First-principles data

| formula | case | method | remark | shortest Mg-Mg internuclear distance in the cluster [Å] | closest contact with a surface P atom [Å] | Σq_Bader over the cluster atoms [e] | total Hirshfeld spin moment of the cluster [μB] | adhesion energy relative to the free cluster frozen in its supported geometry (positive = bound) [eV] |
|---|---|---|---|---|---|---|---|---|
| magnesium cluster (n = 6) on a bare InP(110) substrate | lowest-energy 2D structure, lying flat | r2SCAN+rVV10 | the flat form isn't level | 3.09 | 2.50 | 7.01 | 0.0 | 9.46 |